DFT results

r2SCAN+U gives Cr₂Cs₃Cl₇F₂ (Cm) a net magnetic moment μ of 0.00 μB per atom.

r2SCAN+U gives WNiHg₂O₆ (P312) (remark: the magnetic order is undecided) a net magnetic moment μ of 0.10 μB per atom.

BEEF-vdW predicts that Ca2ZnGe (P21/m) has a net magnetic moment μ of 0.00 μB per atom.

DFT (r2SCAN) gives PbMn₂Sb (P6̄m2) a net magnetic moment μ of 0.00 μB per atom.

DFT (r2SCAN) predicts that Ba2ScPaO6 (Fm-3m) has a net magnetic moment μ of 0.00 μB per atom.

DFT (r2SCAN) gives SnBa₄TeS₄ (Pmn2₁) a net magnetic moment μ of 0.00 μB per atom.

DFT (PBE) gives Co₂FeP (I4̄) a net magnetic moment μ of 0.93 μB per atom.

r2SCAN+rVV10 predicts that CaNa₂C (Fm3̄m) has a net magnetic moment μ of 0.00 μB per atom.

r2SCANh gives antifluorite Li2S (Fm-3m) a net magnetic moment μ of 0.00 μB per atom.

r2SCAN+rVV10 predicts that BiU₃N (Pm3̄m) has a net magnetic moment μ of 2.06 μB per atom.

DFT (r2SCAN) gives Sn₃Zr₅Si (P6₃/mcm) a net magnetic moment μ of 0.00 μB per atom.

r2SCANh predicts that Mn₄KAsS₃ (Amm2) has a net magnetic moment μ of 0.00 μB per atom.

hybrid DFT (HSE06) gives Be₂BCN (R3m) a net magnetic moment μ of 0.00 μB per atom.

r2SCAN+rVV10 gives elpasolite-type AgKCs₂F₆ a net magnetic moment μ of 0.00 μB per atom.

r2SCAN+rVV10 predicts that PdPt2Cl6 (C2/m) has a net magnetic moment μ of 0.00 μB per atom.

DFT (r2SCAN) predicts that InIr₂Ac₂ (P4/mbm) has a net magnetic moment μ of 0.00 μB per atom.

DFT (r2SCAN) predicts that Cu₂LaBaO₆ (P4/mmm) has a net magnetic moment μ of 0.00 μB per atom.

r2SCAN+rVV10 gives GaAgI₄ (P4̄2c) a net magnetic moment μ of 0.00 μB per atom.

DFT (PBE) predicts that Be₂Rh₂Th (I4/mmm) has a net magnetic moment μ of 0.00 μB per atom.

DFT (PBE) gives Mn₇Ge₂ (P3̄m1) a net magnetic moment μ of 0.47 μB per atom.

DFT (r2SCAN) predicts that ordered ZnSiAs₁.₅P₀.₅ (C2) has a net magnetic moment μ of 0.00 μB per atom.

DFT (r2SCAN) gives ZrCuAg₂F₈ (P1̄) a net magnetic moment μ of 0.00 μB per atom.

r2SCAN+rVV10 gives Cu₂BaS₂ (C2/m) a net magnetic moment μ of 0.00 μB per atom.

DFT (r2SCAN) gives TaLaBa₂O₆ (Cmc2₁) a net magnetic moment μ of 0.00 μB per atom.

DFT (r2SCAN) gives Ca2Ge (Fm-3m) a net magnetic moment μ of 0.00 μB per atom.

DFT (PBE) predicts that Ir₃Lu (Pm3̄m) has a net magnetic moment μ of 0.00 μB per atom.

DFT (r2SCAN) predicts that Pt₂IrNi₄Ta₃ (Pmmn) has a net magnetic moment μ of 0.00 μB per atom.

DFT (r2SCAN) gives Ni₂CsAs₂ (C2/c) a net magnetic moment μ of 0.00 μB per atom.

HSEsol predicts that Cu₂SiH₂S₄ (C2) has a net magnetic moment μ of 0.00 μB per atom.

DFT (r2SCAN) gives Ni3Al6Si (Fmm2) a net magnetic moment μ of 0.00 μB per atom.

r2SCAN+U predicts that Tl₂GeMoF₆ (Fm3̄m) has a net magnetic moment μ of 0.00 μB per atom.

rev-vdW-DF2 predicts that ordered GeSe₀.₅S₀.₅ (Pmc2₁) has a net magnetic moment μ of 0.00 μB per atom.